[rigid-ion Morse (force field)] tetragonal ZnCr₂O₄ [I4₁/amd], +2.25% (001) biaxial strain (remark: doubtful): strain energy E_s = 7.771 meV per atom, mean in-plane normal stress in the tension-positive convention = 5.184 GPa
[PBE] Ba3LaPb2 [Immm]: min. optical phonon freq. at Γ (imag. as negative) = 30.79 cm-1
[PBE] Nb2O5 [Pbam], -0.75% biaxial strain in the (001) plane: largest Nb–ligand distance in the first coordination shell = 2.105 Å, strain along the (001) plane normal = -0.221 %
[PBE] Sc4Ga3BN8 [Pm]: a-axis length = 5.903 Å, cell length b = 3.375 Å, c = 9.964 Å, theoretical density = 4.282 g/cm3, nearest-neighbor distance averaged over all atoms = 1.902 Å, β (conventional cell) = 90.25 degrees